DFT results

When H at the coincidence interface of Cu(111) with two sheets of 2H-MoS2 (solute coverage 1 atom per 1.04 nm², 19:12 coincidence cell, 6.6° rotation, MoS<sub>2</sub> strained -0.2% and -0.2%) is calculated with r2SCAN+rVV10 (remark: not checked against measurements; an idealized interface, with no sites tried inside the MoS2), the energy to move a solute from an interstitial site in bulk Cu to the Cu fracture surface (negative if bound) is -0.77 eV. We ran r²SCAN on B at the Cu(111)/β-Si<sub>3</sub>N<sub>4</sub>(0001) coincidence interface (solute coverage 1 atom per 0.50 nm², 9:1 coincidence cell, 0° rotation, Si<sub>3</sub>N<sub>4</sub> strained -0.3% and -0.3%) (remark: not checked against measurements; an idealized interface, with no sites tried inside the Si3N4; the fracture surfaces are metastable; may not be fully relaxed; the conductor would break within itself first; holds only for this coverage, as the guest rebuilds the face; includes a transfer of charge that parted faces wouldn't have) and found that its E<sub>seg</sub>^FS, interstitial solute from bulk Cu to the Si<sub>3</sub>N<sub>4</sub> fracture surface (negative = bound) is -3.03 eV.